Task: estimate the r²SCAN result for a neutral Al monovacancy (V_Al) in α-NaAlO2 [#166] (Al-rich).
Answer: defect formation enthalpy ΔH_f 12.67 eV

Task: estimate the r²SCAN result for a neutral O monovacancy (v_O) in α-Zn2V2O7 (O-rich).
Answer: defect formation enthalpy ΔH_f 4.05 eV

Q: What does r²SCAN give for a neutral Se monovacancy (V_Se) in chalcopyrite CuBSe2 [#122] (Se-rich)?
A: The defect formation enthalpy ΔH_f is 2.70 eV.

Task: estimate the r²SCAN result for a neutral In monovacancy (V_In) in NaInSi2O6 pyroxene (In-rich).
Answer: defect formation enthalpy ΔH_f 10.45 eV

Q: What does r²SCAN give for a neutral Zn monovacancy (V_Zn) in ZnS2 [#113] (Zn-rich)?
A: The defect formation enthalpy ΔH_f is 3.47 eV.

Q: What does r²SCAN give for a neutral O monovacancy (V_O) in Hg2CrO5 [#12] (O-rich)?
A: The defect formation enthalpy ΔH_f is 1.40 eV.

Q: What does r²SCAN give for a neutral O monovacancy (V_O) in Ra2FeNbO6 [#225] (O-rich)?
A: The defect formation enthalpy ΔH_f is 3.47 eV.

Q: What does r2SCAN+U give for a neutral O vacancy in Sr2MnFeO6 [P4/mmm] (O-rich)?
A: The defect formation enthalpy ΔH_f is 0.48 eV.

Task: estimate the r²SCAN result for a neutral Cu monovacancy (V_Cu) in ZrCuSi2 [#129] (Cu-rich).
Answer: defect formation enthalpy ΔH_f 1.45 eV

Q: What does r2SCAN+U give for a neutral O monovacancy (V_O) in Sr2NiWO6 [#87] (O-rich)?
A: The defect formation enthalpy ΔH_f is 5.69 eV.

Q: What does r2SCAN+U give for a neutral O monovacancy (v_O) in CuV2O6 [#2] (O-rich)?
A: The defect formation enthalpy ΔH_f is 3.28 eV.

Q: What does r2SCAN+U give for a neutral O monovacancy (V_O) in monoclinic NaMnO2 (O-rich)?
A: The defect formation enthalpy ΔH_f is 4.37 eV.

Task: estimate the r2SCAN+rVV10 result for a neutral N monovacancy (V_N) in CaGaN [#129] (N-rich).
Answer: defect formation enthalpy ΔH_f 1.55 eV

Task: estimate the r²SCAN result for a neutral O vacancy in ZnInGaO4 [R3m] (O-rich).
Answer: defect formation enthalpy ΔH_f 4.51 eV

Q: What does r²SCAN give for a neutral O vacancy in CaSn(BO3)2 [R-3] (O-rich)?
A: The defect formation enthalpy ΔH_f is 5.52 eV.

Task: estimate the r²SCAN result for a neutral O monovacancy (v_O) in CrVO5 [#8] (O-rich).
Answer: defect formation enthalpy ΔH_f 1.73 eV